Simulation summary

an O vacancy in amorphous In-Ga-Sn oxide (In:Ga:Sn = 4:1:1) (mean over 3 sites with 2 In + 1 Sn around the O site) was studied in hybrid DFT (HSE06) (remark: a learned potential made the glass; probably too shallow; leaves out levels buried in the valence band; some of its traps are shallow in r2SCAN, and may ionise in a larger cell), where its filled Kohn-Sham defect level relative to the conduction band minimum, charge 0 equals -1.09 eV.
Within DD-PBE0, an O vacancy holding one H in amorphous In2O3 (in cells of 150 atoms) (mean over sites) (remark: a learned potential made the glass; not checked against measurements; leaves out levels buried in the valence band, so may be too shallow; some of its traps are shallow in r2SCAN, and may ionise in a larger cell) is found to have a filled Kohn-Sham defect level relative to the conduction band minimum, charge -1 of -0.95 eV.